1. A15 niobium-germanium, lithium replacing germanium, 25% Li doping: revTPSS (remark: doubtful: the average over energy may be far from the value at the Fermi level itself, and can even change the other way) density of states within about 0.4 eV of the Fermi level 1.156 states/eV per atom
2. PdNi$_5$Se$_8$ (space group I-4m2, no. 119): OFR2 density of states within about 0.4 eV of the Fermi level 0.605 states/eV per atom